Calculations on V_O–F complex near the a-SiO₂/a-InGaZnO₄ interface, model 2 (within non-crystalline SiO₂, 5.7 Å from interface no. 1) with DFT (r2SCAN) (remark: one site in one model; not checked against measurements) yield a binding energy (positive if bound) relative to a free F atom (charge +1 before and after) of 7.07 eV, a binding energy (positive if bound) relative to a free F atom (charge 0 before and after) of 3.98 eV, a binding energy (positive if bound) relative to a free F atom (Fermi level at the VBM of amorphous InGaZnO4) of 5.17 eV, a binding energy (positive if bound) relative to a free F atom (Fermi level at mid-gap of amorphous InGaZnO4) of 5.93 eV and a binding energy (positive if bound) relative to a free F atom (Fermi level at the CBM of amorphous InGaZnO4) of 5.22 eV.
With hybrid DFT (HSE06), we obtain for Al replacing Ga, plus added F, near the interface of an amorphous Al₂O₃ layer on amorphous InGaZnO₄ (within non-crystalline InGaZnO₄, 0.4 Å from interface no. 1) (remark: one site in one model; includes a wider rearrangement of the stack; not checked against measurements) a binding energy (positive if bound) relative to a free F atom (charge 0 before and after) of 1.86 eV, a binding energy (positive if bound) relative to a free F atom (Fermi level at the VBM of amorphous InGaZnO4) of 6.12 eV, a binding energy (positive if bound) relative to a free F atom (Fermi level at mid-gap of amorphous InGaZnO4) of 3.49 eV and a binding energy (positive if bound) relative to a free F atom (Fermi level at the CBM of amorphous InGaZnO4) of 3.59 eV.
With hybrid DFT (HSE06), we obtain for V_O with added F near the a-Al₂O₃/a-InGaZn₄O₇ interface (within non-crystalline InGaZn₄O₇, 6.4 Å from interface no. 1) (remark: one site in one model; not checked against measurements) a binding energy (positive if bound) relative to a free F atom (charge +1 before and after) of 5.51 eV and a binding energy (positive if bound) relative to a free F atom (Fermi level at the CBM of amorphous InGaZn4O7) of 4.83 eV.
Calculations on V_O with added F near the a-HfO₂/a-InGaZnO₄ interface (within non-crystalline InGaZnO₄, 1.0 Å from interface no. 1) with HISS (remark: one site in one model; includes a wider rearrangement of the stack; a lower structure may be missing; not checked against measurements) yield a binding energy (positive if bound) relative to a free F atom (Fermi level at the VBM of amorphous InGaZnO4) of 1.40 eV, a binding energy (positive if bound) relative to a free F atom (Fermi level at mid-gap of amorphous InGaZnO4) of 3.18 eV and a binding energy (positive if bound) relative to a free F atom (Fermi level at the CBM of amorphous InGaZnO4) of 4.96 eV.
Calculations on V_O with added F near the a-HfO₂/a-InGaZn₄O₇ interface (within non-crystalline HfO₂, 5.4 Å from interface no. 1) with HISS (remark: one site in one model; the defect moves or rebonds away from this site; a lower structure may be missing; not checked against measurements) yield a binding energy (positive if bound) relative to a free F atom (Fermi level at the VBM of amorphous InGaZn4O7) of 1.01 eV, a binding energy (positive if bound) relative to a free F atom (Fermi level at mid-gap of amorphous InGaZn4O7) of 2.71 eV and a binding energy (positive if bound) relative to a free F atom (Fermi level at the CBM of amorphous InGaZn4O7) of 4.40 eV.
Calculations on an O vacancy with added F near the interface of amorphous HfO2 on amorphous InGa3Zn2O8 (6.3 Å into the amorphous InGa3Zn2O8 from interface 1) with hybrid DFT (HSE06) (remark: one site in one model; includes a wider rearrangement of the stack; not checked against measurements) yield a binding energy (positive if bound) relative to a free F atom (charge +1 before and after) of 6.48 eV and a binding energy (positive if bound) relative to a free F atom (Fermi level at the CBM of amorphous InGa3Zn2O8) of 4.96 eV.
Calculations on a Si dangling bond (backed by three Si, a centre of the Pb family) with added F near the interface of SiO₂ on Si(001), model 3 (distance from interface 1 into the Si: 0.9 Å) with HISS (remark: one site in one model; the site was built around H, so may be tight; a lower structure may be missing; not checked against measurements) yield a binding energy (positive if bound) relative to a free F atom (charge 0 before and after) of 5.72 eV, a binding energy (positive if bound) relative to a free F atom (Fermi level at the VBM of Si) of 5.64 eV, a binding energy (positive if bound) relative to a free F atom (Fermi level at mid-gap of Si) of 5.72 eV and a binding energy (positive if bound) relative to a free F atom (Fermi level at the CBM of Si) of 5.51 eV.
Calculations on a Si dangling bond (backed by two Si and one O) with added F near the interface of HfO2/nitrided SiO2 on Si(001) (interface 1 (SiO₂ on the upper Si(001) face), 0.4 Å into the Si) with HISS (remark: one site in one model; the site was built around H, so may be tight; a lower structure may be missing; not checked against measurements) yield a binding energy (positive if bound) relative to a free F atom (charge 0 before and after) of 6.24 eV, a binding energy (positive if bound) relative to a free F atom (Fermi level at the VBM of Si) of 5.83 eV, a binding energy (positive if bound) relative to a free F atom (Fermi level at mid-gap of Si) of 6.24 eV and a binding energy (positive if bound) relative to a free F atom (Fermi level at the CBM of Si) of 6.24 eV.
Calculations on a near-interfacial C DB (three back bonds to Si) with added F in model 3 of a stack of SiO₂ on {0001}-oriented 4H-SiC (interface 2 (SiO₂ on the carbon face, (0001̄), of 4H-SiC), 0.9 Å into the 4H-SiC) with hybrid DFT (HSE06) (remark: one site in one model; the site was built around H, so may be tight; a lower structure may be missing; a nearby site is lower; a lower state of another sort isn't counted; not checked against measurements) yield a binding energy (positive if bound) relative to a free F atom (charge -1 before and after) of 2.11 eV.
Calculations on a •C≡Si3 center with F added close to the interface of Al₂O₃ with (0001)-oriented 4H-SiC (interface 2 (Al₂O₃ on the carbon face, (0001̄), of 4H-SiC), 1.1 Å into the 4H-SiC) with hybrid DFT (HSE06) (remark: one site in one model; the site was built around H, so may be tight; a lower structure may be missing; the passivant also bonds to other atoms; not checked against measurements) yield a binding energy (positive if bound) relative to a free F atom (charge 0 before and after) of 3.33 eV, a binding energy (positive if bound) relative to a free F atom (Fermi level at the VBM of 4H-SiC) of 3.33 eV, a binding energy (positive if bound) relative to a free F atom (Fermi level at mid-gap of 4H-SiC) of 3.03 eV and a binding energy (positive if bound) relative to a free F atom (Fermi level at the CBM of 4H-SiC) of 1.46 eV.
Calculations on an O vacancy with added F near the interface of SiO2 on the polar faces of GaN (a-SiO₂/GaN(0001) Ga-face, interface 1, 0.7 Å into the a-SiO₂) with HISS (remark: one site in one model; not checked against measurements) yield a binding energy (positive if bound) relative to a free F atom (charge +1 before and after) of 6.86 eV, a binding energy (positive if bound) relative to a free F atom (charge 0 before and after) of 5.42 eV, a binding energy (positive if bound) relative to a free F atom (charge -1 before and after) of 5.17 eV, a binding energy (positive if bound) relative to a free F atom (Fermi level at the VBM of GaN) of 4.35 eV, a binding energy (positive if bound) relative to a free F atom (Fermi level at mid-gap of GaN) of 6.38 eV and a binding energy (positive if bound) relative to a free F atom (Fermi level at the CBM of GaN) of 5.23 eV.